Calculated properties

LDA gives TiVSiGe in #6 (ε_biax = +0.8% in the (010) plane) a mean atomic volume of 13.9 A^3/atom.

PET-OMAD-S+D3(BJ) (machine-learned potential) predicts that Ga4TeSe2S in #156 (ordering with P3m1 symmetry, 0% of pairs unlike) has a mean atomic volume of 23.5 A^3/atom.

MACE-MPA-0 (machine-learned potential) predicts that YSc2GaN4 in C2/m (-3.6% uniaxial strain along [001]) has a mean atomic volume of 12.0 A^3/atom.

LDA gives ordered Ga0.5Al0.5N in #160 a mean atomic volume of 10.7 A^3/atom.